DFT results

Crystal	Symmetry	Case	Method	Remark	Work function Φ [eV]
Cu3Sn (10-10) surface	P63/mmc	9.5 Å thick film	DFT (r2SCAN)	-	4.41
CaYIr2Ga	Imm2	(100) surface, 10.1 Å film	hybrid DFT (HSE06)	-	3.31
TaAl6	-	(101) film, about 8 Å thick ({771} on the underlying cubic axes)	hybrid DFT (HSE06)	-	3.98
Cs2NbCl4I2 (100) surface	I4/mmm	11.6 Å thick film	DFT (r2SCAN)	-	4.32
HfSbSe4	C2/m	isolated sheet, layer count 1	DFT (r2SCAN)	doubtful	5.72
Co3Ga2Ge2 (100) surface	Immm	5.8 Å thick film	DFT-PBEsol	-	4.86
TaMoNiAl	F-43m	(110) surface, 8.7 Å film	hybrid DFT (HSE06)	-	4.44
SiAs2	-	V_As (q = 0) center (site 3 of 4) in a sheet, 48-site supercell	DFT-PBEsol	-	5.02
Sc4CS3 (100) surface	I4/mmm	5.0 Å thick film	r2SCAN+D3(BJ)	-	2.93
Zr5Zn4Ga (110) surface	P4/mmm	6.5 Å thick film	DFT (LDA)	-	4.06
IrPt2 (10-10) surface	P-3m1	16.7 Å thick film	DFT-PBEsol	-	5.56
Y6Al2N (111) surface	Fm-3m	11.0 Å thick film	DFT (r2SCAN)	-	3.54
Au5Al	-	(10-10) thin film, ~13 Å thick ({11-20} of the parent hexagonal lattice)	BLYP	doubtful	4.70
V3C (010) surface	Pnma	13.1 Å thick film	DFT-PBEsol	-	4.01
V3Ru	Cmcm	(001) surface, 8.4 Å film	DFT-PBEsol	-	4.75
PtNi2Si3 (11-20) surface	R3m	7.4 Å thick film	DFT (r2SCAN)	doubtful: the cells may differ in a second way, such as a distortion that only some of them made, so their differences needn't come from the stated change	4.89